formula; theory; energy relative to the Pca21 structure [meV/atom]
anatase-type zirconia; SevenNet-0 (machine-learned potential); -4.94